hexagonal SnNbTiN (space group P6̄m2) / r2SCAN / reflectance dip wavelength: 520 nm / reflectivity at the bottom of the spectral dip: 46 %
Cr3Mn (space group P4/mmm) / r2SCAN / reflectance dip wavelength: 570 nm / reflectivity at the bottom of the spectral dip: 42 %